Simulation summary

* monoclinic GaICl in C2/m: r2SCAN+rVV10 band centre from the valence band top (filled shells, Cl 3p) -2.30 eV
* Pb5SeS4 in C2/m: r2SCAN+rVV10 band centre from the valence band top (filled shells, S 3p) -2.74 eV
* orthorhombic KH2SI in Pmma: r2SCAN+rVV10 band centre from the valence band top (filled shells, I 5p) -0.44 eV
* AuTeBr8 in P-1: r2SCAN+rVV10 band centre from the valence band top (filled shells, Br 4p) -1.89 eV
* orthorhombic TiSnS3 in Pnma: r2SCAN+rVV10 band centre from the valence band top (filled shells, S 3p) -3.11 eV
* orthorhombic CsLiThSe3 in Cmcm: r2SCAN+rVV10 band centre from the valence band top (filled shells, Se 4p) -1.15 eV
* monoclinic Ba3As2S7 in C2/c: r2SCAN+rVV10 band centre from the valence band top (filled shells, S 3p) -1.95 eV
* CsPbI2Cl in P4/mmm: r2SCAN+rVV10 band centre from the valence band top (filled shells, I 5p) -2.10 eV, electrons per atom (filled shells, Cl 3p) 5.6, band centre from the valence band top (filled shells, Cl 3p) -2.81 eV
* orthorhombic K2TlAgBr4 in Cmcm: r2SCAN+rVV10 band centre from the valence band top (filled shells, Ag 4d) -2.00 eV, electrons per atom (filled shells, Br 4p) 5.6, band centre from the valence band top (filled shells, Br 4p) -1.28 eV
* monoclinic Cs5InCl6 in C2/m: r2SCAN+rVV10 band centre from the valence band top (filled shells, Cl 3p) -1.70 eV
* monoclinic MgInVCl6 in C2: r2SCAN+U+rVV10 band centre from the valence band top (filled shells, Cl 3p) -3.23 eV
* monoclinic Tl2OsBr4Cl2 in C2/m: r2SCAN+rVV10 band centre from the valence band top (filled shells, Br 4p) -2.79 eV, electrons per atom (filled shells, Cl 3p) 5.3, band centre from the valence band top (filled shells, Cl 3p) -3.57 eV
* monoclinic KBiCuCl5 in C2/c: r2SCAN+rVV10 band centre from the valence band top (filled shells, Cu 3d) -0.54 eV, electrons per atom (filled shells, Cl 3p) 5.5, band centre from the valence band top (filled shells, Cl 3p) -3.79 eV
* rhombohedral PuZn3As3 in R-3: r²SCAN band centre from the valence band top (filled shells, As 4s) -11.32 eV, electrons per atom (filled shells, As 4p) 4.3, band centre from the valence band top (filled shells, As 4p) -3.14 eV
* RhGeTe3 in R-3: r2SCAN+rVV10 band centre from the valence band top (filled shells, Te 5s) -11.41 eV, electrons per atom (filled shells, Te 5p) 4.1, band centre from the valence band top (filled shells, Te 5p) -3.10 eV
* Bi2SeS2 in Immm: r2SCAN+rVV10 band centre from the valence band top (filled shells, S 3p) -2.50 eV
* monoclinic Cu2UI8 in C2/m: r2SCAN+rVV10 band centre from the valence band top (filled shells, I 5p) -2.32 eV
* monoclinic BiCuS2 in Pm: r²SCAN band centre from the valence band top (filled shells, S 3p) -3.62 eV
* monoclinic Cs2SiSeS2 in C2/m: r2SCAN+rVV10 band centre from the valence band top (filled shells, S 3p) -2.08 eV
* Cs3SbCl7 in P4/mbm: r2SCAN+rVV10 band centre from the valence band top (filled shells, Cl 3p) -2.61 eV
* monoclinic Cs2Pb2Te3 in C2/c: r2SCAN+rVV10 band centre from the valence band top (filled shells, Te 5s) -10.38 eV, electrons per atom (filled shells, Te 5p) 4.7, band centre from the valence band top (filled shells, Te 5p) -1.67 eV
* Cs3SbBr6 in P42/m: r2SCAN+rVV10 band centre from the valence band top (filled shells, Br 4p) -1.73 eV
* Tl2MgCdBr6 in R-3: r2SCAN+rVV10 band centre from the valence band top (filled shells, Br 4p) -1.56 eV
* orthorhombic BaCuAlP2 in Cmme: r²SCAN band centre from the valence band top (filled shells, P 3p) -2.64 eV